DFT results

2H-MoS2 [P6_3/mmc], sulfur monovacancy next to carbon at the sulfur position, 2H polytype, at the measured lattice, charge -1, Cs but nearly C3v symmetry by RPBE → average C–Mo bond length over 3 bonds to the defect C 1.969 Å